{"compound": "(001) intermetallic CoNiAl2 surface", "space_group": "P21", "system": "4.6 Å thin film", "method": "r²SCAN", "density of states within about 0.2 eV of the Fermi energy [states/eV per atom]": 0.758}